Simulation summary

When a substitutional potassium impurity at the zinc site in IGZO (ZnInGaO₄) (R3m) is calculated with hybrid DFT (HSE06) (remark: a lower state may be missing; not checked against measurements), the emission width at 300 K (electron capture at charge 0) is 0.65 eV.
When the Sb_Ti defect in tetragonal barium metatitanate (P4mm, tetragonal) is calculated with DD-RSH-CAM (remark: the perfect host is probably unstable at 0 K; this method missed its lab check on levels), the emission width at 300 K (hole capture at charge 0) is 0.72 eV.
We ran DD-RSH-CAM on the Cl_i defect in cubic diamond (carbon) (remark: a lower state may be missing; this method missed its lab check on levels) and found that its emission width at 300 K (hole capture at charge -1) is 0.34 eV.
When the Ti_B defect in cubic boron nitride is calculated with hybrid DFT (HSE06) (remark: this method missed its lab check on levels), the emission width at 300 K (hole capture at charge 0) is 0.61 eV.